orthorhombic Nb$_{3}$Co$_{4}$Ge$_{4}$ (Immm, No. 71)
functional: SG4
theoretical band gap: 0.00 eV

rhombohedral double perovskite Ba$_{2}$BiSbO$_{6}$
functional: evGW0@r2SCAN
theoretical band gap: 3.21 eV

Pb3CdS2Se2 (R-3m), (11-20) surface, 10.4 Å film
functional: HSE06 hybrid DFT
theoretical band gap: 1.15 eV

Hf2Pt2S3Se5 (Cm)
functional: HSE06+D3
theoretical band gap: 1.21 eV